Simulation summary

Task: estimate the PBE result for a 2D sheet of tungsten(IV) selenide (WSe2) (two layers, parallel, Se over W) (remark: doubtful).
Answer: CBM depth below vacuum 3.56 eV